formula & space group & system & functional & remark & result \\
\hline
α-cristobalite SiO$_2$(101) with 4.9 Q3 silanols (single Si-OH) per nm² & - & reaction O-Hf(NEtMe)3* + O3 → O-Hf(NEtMe)2(NMeCHMe-OOOH)* (oxidant's insertion; following O-H* + Hf(NEtMe)4 → O-Hf(NEtMe)3* + HNEtMe; the grafted Hf is bonded to one O and one OH of the surface), 1.63 nm² supercell & r2SCAN+rVV10 & not checked against measurements; a higher saddle may lie on the way; a spin crossing wasn't calculated; one determinant describes ozone poorly & saddle-point energy relative to the separated reactants -1.18 eV; reverse activation barrier with an intermediate as starting state 1.40 eV \\
Si(111) with a full layer of H, one on each top Si atom & - & etch step (*Si)SiHF2 + HF(g) + H2O(g) → *SiH + H2O(g) + SiHF3(g) (HF breaking the last Si-Si back bond, with H2O as the proton's relay), 1.15 nm² supercell & r2SCAN+rVV10 & this method missed its lab check on barriers & intrinsic barrier from the adsorbed state 1.00 eV; transition-state energy vs. reactants at infinite separation 0.15 eV; reverse barrier from the adsorbed products 1.93 eV \\
the reaction Ru(CH3C(CH2)CH3)Cl(CO)3* → RuCl(CO)3* + CH3C(CH2)CH3* on Al-terminated RuAl(100) & - & - & rev-vdW-DF2 & this method missed its lab check; only an estimate, as no saddle converged & forward barrier E$_a$,fwd, referenced to the adsorbed reactant 0.30 eV \\
atomic N adsorbed on hydroxylated monoclinic HfO2(001), with 7.6 bridging OH per nm² & - & coverage 0.95 per nm² & r2SCAN+rVV10 & a bond of the surface opens & shortest N(adsorbate)-Hf(surface) bond length 2.13 Å; shortest N(adsorbate)-O(surface) bond length 1.34 Å; min. d(H···N), H-bond with surface O-H as the donor 2.33 Å \\
Sc-substituted wurtzite GaN (33.3% cation-site substitution) & - & (0001) film, equibiaxial strain +2%, one SQS realization (Ga$_{32}$Sc$_{16}$N$_{48}$), lowest unconstrained path found for polarization switching in 48 f.u. & DFT (LDA) & not checked against measurements & polarization reversal barrier 74.4 meV per formula unit \\
NiPdAs & P-62m & r2SCAN structure & PBEsol + Boltzmann transport with a constant mean free path & not checked against measurements & transverse Lorentz-force magnetoresistance Δρ/ρ (mean over three axes, B × MFP = 100 T nm) 2.1 %; transverse Lorentz-force magnetoresistance Δρ/ρ (mean over three axes, B × MFP = 1000 T nm) 50 %; orbital Δρ$_∥$/ρ$_0$ averaged over three axes at Bℓ = 100 T·nm 0.87 %; orbital Δρ$_∥$/ρ$_0$ averaged over three axes at Bℓ = 1000 T·nm 16 % \\
amorphous InGaZnO$_4$ & - & O atom (bonded to 2 In, 1 Ga and 1 Zn; 3.81 Å from the defect) at interstitial H (charge +1; as a hydroxyl; nearest metals Zn at 2.2 Å, Zn at 2.4 Å, In at 2.5 Å, Ga at 2.7 Å and Ga at 2.8 Å) & LAK on r2SCAN geometries & such values missed their lab check; a learned potential made the glass & ¹⁷O C_Q 2.22 MHz \\
3C-GaP & - & Sn-for-Ga substitution, chemical potentials referenced to the elemental phases & rev-vdW-DF2 with HSE06 band edges & not checked against measurements & formation energy for E$_F$ in the middle of the band gap 1.39 eV; most stable charge state with the Fermi level at midgap 1 e \\
gaseous Hf(OtBu)4 & - & name: tetrakis(tert-butoxo)hafnium & ωB97X-D3(BJ) & - & Hirshfeld partial charge on hafnium 0.82 e; least positive Hirshfeld charge on one tert-butoxo ligand -0.21 e; most positive Hirshfeld charge on one tert-butoxo ligand -0.20 e \\
the gas-phase reaction Al(Me-amd)Cl2 → Al(Me-amd)Cl + Cl & - & Me-amd: N,N'-dimethylacetamidinate & a collision-limit estimate on ωB97M(2)//PBE0-D3(BJ) with Lindemann falloff & not checked against measurements & log10 of the upper limit to the rate constant in s⁻¹ at 300 °C in 100 Pa of N$_2$ -30.0 \\
a regular O atom near the interface of amorphous SiO2 on amorphous InGaZnO4 (model 2) & - & 0.5 Å into the amorphous InGaZnO4 from interface 1, total charge +1, reaction: O-H → H on another O, sought towards the channel's middle & HSE06 + transition-state theory with a kT/h prefactor & one path at one site in one model; an end point may not be fully relaxed; may include a change elsewhere in the stack; the path dips below its start; not checked against measurements & decadic logarithm of the forward rate constant in 1/s, corrected for zero-point energy, at 125 °C 8.0; decadic logarithm of the forward rate constant in 1/s, corrected for zero-point energy, at 400 °C 10.2 \\
adsorbed Si(CH$_3$)$_2$(OH) on W(110) & - & - & r2SCAN+rVV10//rev-vdW-DF2 & the same calculation in rev-vdW-DF2 missed its lab check & formation energy relative to CH$_4$(g), SiH$_4$(g), H$_2$O(g) and H$_2$(g) -2.28 eV \\
wurtzite-type AlN containing Zr at 6.25% of cation sites and charge-balancing cation vacancies at 2.08% of cation sites & - & (0001) film, biaxial strain ε = -2%, one quasi-random cation arrangement in an Al$_{44}$Zr$_3$N$_{48}$ cell & DFT-PBEsol & not checked against measurements & static dielectric tensor component ε$_{11}$ = ε$_{22}$ at constant strain (3 ∥ c) 8.65; κ$_{33}$ (static, fixed strain) 12.46 \\
gas-phase dissociative ionization e⁻ + AlMe2(Me-amd) → AlMe(Me-amd)⁺ + CH3 + 2 e⁻ & - & Me-amd: N,N'-dimethylacetamidinato & ωB97M-V//ωB97X-D3(BJ) & not checked against measurements & thermochemical threshold E$_{th}$(0 K) 8.53 eV \\
clean (111) facet of Pt & - & trichloro(cyclopentadienyl)hafnium adsorbed, surface cell area 1.07 nm² & optB88-vdW//r2SCAN+rVV10 & not checked against measurements; its electronic state is in doubt & molecular ΔE$_{ads}$ (negative for binding) -1.52 eV \\
gaseous pyridazine & - & - & B2GP-PLYP-D3(BJ)//ωB97X-D3(BJ) & - & IP_vert 9.07 eV; first adiabatic ionization energy 8.52 eV \\
free pair of neutral beryllium and aluminum atoms & - & lowest state found, impact parameter b = 0, vs. E$_{cm}$ & scalar-relativistic MP2 & not checked against measurements & r$_{min}$(E = 1000 eV) 0.2298 Å; r$_{min}$(E = 3000 eV) 0.1223 Å \\
the gas-phase reaction LaI3 + NH3 → LaI2(NH2) + HI & - & - & PBE0-D3(BJ) & not checked against measurements & enthalpy of reaction at 298 K 108.7 kJ/mol; molar reaction entropy Δ_rS_m at 298 K and 1 bar 10 J/(mol K) \\
TaN & P-6m2 & - & RPBE on rescaled r2SCAN geometries & not checked against measurements & ballistic conductance per cross-sectional area of the bulk crystal for [1$\bar{2}$10] transport at 300 K 0.0413 ×10¹⁵ S/m² \\
gas-phase OsF$_4$ fragmenting into OsF$_3$ and atomic fluorine & - & - & B2GP-PLYP-D3(BJ)//ωB97X-D3(BJ) & not checked against measurements; a ground state's spin is unsure & bond dissociation energy at 0 K 4.24 eV \\
bilayer of WSSe (S-W-Se from the bottom) on WSSe (Se-W-S from the bottom) in AbA BaB stacking & - & site order: bottom to top, uppercase = anion & rev-vdW-DF2 & not checked against measurements & E$_v$ vs. top-surface vacuum level -4.782 eV; conduction band edge E$_c$ relative to the vacuum level on the upper side -3.662 eV \\
amorphous Al$_2$O$_3$ with 7.2 OH/nm² & - & reaction MoCl5 → MoCl4* + Cl* at a full inhibitor layer of acetic acid (bound by AcOH + OH* → C2H3O2* + H2O; 5.4 per nm²), lateral cell area 1.11 nm², under 10 Pa of gas & transition-state theory on rev-vdW-DF2//r2SCAN+rVV10 & not checked against measurements; from a constrained structure, not a true saddle; one patch of a glass that a learned potential made; the final products' energy is unknown; the reference layer relaxed to a lower form; the slab has a lower form; with estimated vibrations & log10 of the site-normalized net reaction rate in s⁻¹ at 250 °C, with competing channels neglected -31.9; log10 of the site-normalized net reaction rate in s⁻¹ at 400 °C, with competing channels neglected -25.3; log10 of the site-normalized net reaction rate in s⁻¹ at 550 °C, with competing channels neglected -21.1 \\
amorphous In-Ga-Zn oxide (In:Ga:Zn = 2:2:1) & - & In atom (bonded to 6 O; to 5 O without the defect; 2.54 Å from the defect) at interstitial H (charge +1; as a hydroxyl; nearest metals In at 2.5 Å, In at 2.7 Å, In at 2.7 Å, In at 2.7 Å and Zn at 2.7 Å) & LAK on r2SCAN geometries & such values missed their lab check, which had only other elements; a learned potential made the glass; includes a lasting rearrangement of the glass & quadrupole coupling constant C_Q of ¹¹⁵In 298 MHz \\
a-InZnO (In:Zn = 1:5) & - & In atom (bonded to 6 O; 3.82 Å from the defect) at an O vacancy (charge 0; the missing O was bonded to 3 In; nearest metals In at 1.8 Å, In at 1.9 Å, In at 2.3 Å, Zn at 3.1 Å and Zn at 3.2 Å) & DFT-r2SCAN & such values missed their lab check, which had only other elements; a learned potential made the glass & quadrupole coupling constant C_Q of ¹¹⁵In -169 MHz; η$_Q$ 0.10 \\
hexagonal RhLa$_2$Si$_3$ & #191 & structure optimized with r2SCAN & DFT-r2SCAN & - & ballistic conductance per unit area across the (0001) plane 0.262 ×10¹⁵ S/m²; ballistic conductance per unit area across the (10$\bar{1}$0) plane 0.215 ×10¹⁵ S/m²; ballistic conductance per unit area across the (11$\bar{2}$0) plane 0.219 ×10¹⁵ S/m²; ballistic conductance per unit area across the (10$\bar{1}$1) plane 0.261 ×10¹⁵ S/m² \\
H-passivated In$_{0.5}$Ga$_{0.5}$P(001) with a 2×2 reconstruction & - & reaction Ga(CH3)3(g) + H* → Ga(CH3)2* + CH4(g) (exchange with a surface group; the molecule's C atom bonds to the surface group's H atom, and the rest of the molecule stays on the surface) at a surface P atom, one H atom per surface dimer, 1.28 nm² supercell & transition-state theory on r2SCAN+rVV10 & not checked against measurements; one random arrangement of the alloy & log10 of the gas-surface reaction rate in s⁻¹ per free site at a reactant gas pressure of 1 Torr and 400 °C 0.1; log10 of the gas-surface reaction rate in s⁻¹ per free site at a reactant gas pressure of 1 Torr and 550 °C 0.2; log10 of the gas-surface reaction rate in s⁻¹ per free site at a reactant gas pressure of 1 Torr and 700 °C 0.3; log10 of the rate constant in s⁻¹ from the adsorbed state at 400 °C 5.8; log10 of the rate constant in s⁻¹ from the adsorbed state at 550 °C 7.1; log10 of the rate constant in s⁻¹ from the adsorbed state at 700 °C 8.0 \\
gas-phase dissociative ionization e⁻ + MoCl2(NMe2) → MoCl(NMe2) + Cl⁺ + 2 e⁻ & - & - & B2GP-PLYP-D3(BJ)//ωB97X-D3(BJ) & not checked against measurements & thermochemical threshold E$_{th}$(0 K) 17.25 eV \\
tetragonal PbTiO$_3$(001) film (space group P4mm) between two short-circuited RuO$_2$-terminated SrRuO$_3$(001) electrodes & - & 17 cation planes thick, ending in PbO, cubic perovskite SrRuO3 strained to fit the film, abrupt single-domain model, with Ba in place of all the outermost cations at its top interface, at the bottom electrode & PBEsol with a finer k-mesh on r2SCAN+rVV10 geometries & the same calculation in r2SCAN+rVV10 missed its lab check; carriers spilled into the film in r2SCAN+rVV10, so barriers and fields reflect a pinned band edge, not the interface; sensitive to spin; a band edge is near the Fermi level in r2SCAN+rVV10, so carriers may spill into the film; includes any change in the interface's bonding & n-type SBH difference between polarization states (away from minus toward the electrode) 0.90 eV \\
the gas-phase dissociative electron attachment e⁻ + CH2FCH2 → CH2F⁻ + CH2 & - & parent molecule: 2-fluoroethyl radical & ωB97M-V//ωB97X-D3(BJ) & not checked against measurements & thermochemical threshold E$_{th}$(0 K) 4.09 eV \\
reaction Mo((CH3)3CN)2(N(CH3)2)2(g) + 12 HCOOH(g) → Mo(s) + 24 CO(g) + 27 H2(g) + 2 N2(g) & - & - & r2SCAN+rVV10//rev-vdW-DF2 & this method missed its lab check, putting depositions too far uphill & electronic reaction energy ΔE$_r$ 38.63 eV; reaction free energy at 200 °C with each gas at 1 bar 5.92 eV; reaction free energy at 300 °C with each gas at 1 bar 0.52 eV; reaction free energy at 400 °C with each gas at 1 bar -4.92 eV \\
SiF2I2* dissociation to SiFI2* + F* over the hexagonal MoSi2(10-11) surface with Si termination & - & - & optB88-vdW//rev-vdW-DF2 & not checked against measurements; an adsorbate has partly split & energy change of the surface reaction, each species adsorbed on its own -0.58 eV \\
the transition state of the gas-phase silylation Pt(CH3)3Cp + Si2H6 → Pt(SiH3)(CH3)2Cp + SiH3CH3 & - & singlet path & ωB97X-D3(BJ) & - & Si···C separation in the nascent bond 2.85 Å; BO_Mayer(Si–C) of the forming bond 0.06 \\